Computed values

Ge3As2 (R-3m) by r²SCAN => net transport spin polarization along the majority-spin direction 0.00 %, minimum directional plasma frequency 6.09 eV, maximum plasma frequency over all directions 6.61 eV, resistivity × mean free path (ρλ) 13.6 10⁻¹⁶ Ω m², ρλ along the best axis 12.6 10⁻¹⁶ Ω m², ρλ along the worst axis 14.1 10⁻¹⁶ Ω m²
C1 Ga2 N1 (P-4m2, #115) by r²SCAN => net transport spin polarization along the majority-spin direction 0.00 %, minimum directional plasma frequency 1.92 eV, maximum plasma frequency over all directions 5.71 eV, resistivity × mean free path (ρλ) 15.2 10⁻¹⁶ Ω m², ρλ along the best axis 10.9 10⁻¹⁶ Ω m², ρλ along the worst axis 68.8 10⁻¹⁶ Ω m²
α-tungsten monoboride by r²SCAN => net transport spin polarization along the majority-spin direction 0.00 %, minimum directional plasma frequency 4.97 eV, maximum plasma frequency over all directions 6.31 eV, resistivity × mean free path (ρλ) 10.6 10⁻¹⁶ Ω m², ρλ along the best axis 9.3 10⁻¹⁶ Ω m², ρλ along the worst axis 14.5 10⁻¹⁶ Ω m²
Mg1 N2 Ta1 (P63/mmc, #194) by r²SCAN => net transport spin polarization along the majority-spin direction 4 %, minimum directional plasma frequency 2.27 eV, maximum plasma frequency over all directions 2.83 eV, resistivity × mean free path (ρλ) 27.5 10⁻¹⁶ Ω m², ρλ along the best axis 26.9 10⁻¹⁶ Ω m², ρλ along the worst axis 27.8 10⁻¹⁶ Ω m²
N2 Nb1 Ti1 (P63/mmc, #194) by r²SCAN => net transport spin polarization along the majority-spin direction 0.00 %, minimum directional plasma frequency 3.97 eV, maximum plasma frequency over all directions 3.97 eV, resistivity × mean free path (ρλ) 10.8 10⁻¹⁶ Ω m², ρλ along the best axis 10.3 10⁻¹⁶ Ω m², ρλ along the worst axis 11.0 10⁻¹⁶ Ω m²
CsW2O6 (Fd-3m) by r²SCAN+rVV10 => net transport spin polarization along the majority-spin direction 100 %, √⟨v_F²⟩ 1.05 10⁵ m/s, minimum directional plasma frequency 1.01 eV, resistivity × mean free path (ρλ) 59.0 10⁻¹⁶ Ω m², ρλ along the best axis 59.0 10⁻¹⁶ Ω m², ρλ along the worst axis 59.0 10⁻¹⁶ Ω m²
Al1 Si1 Ta1 (Fdd2, #43) by r²SCAN => net transport spin polarization along the majority-spin direction 0.00 %, minimum directional plasma frequency 4.36 eV, maximum plasma frequency over all directions 4.50 eV, resistivity × mean free path (ρλ) 17.0 10⁻¹⁶ Ω m², ρλ along the best axis 16.7 10⁻¹⁶ Ω m², ρλ along the worst axis 17.2 10⁻¹⁶ Ω m²
Ni1 Ti1 Zn2 (Fm-3m, #225) by r²SCAN => net transport spin polarization along the majority-spin direction 0.00 %, minimum directional plasma frequency 3.07 eV, maximum plasma frequency over all directions 3.07 eV, resistivity × mean free path (ρλ) 16.8 10⁻¹⁶ Ω m², ρλ along the best axis 16.8 10⁻¹⁶ Ω m², ρλ along the worst axis 16.8 10⁻¹⁶ Ω m²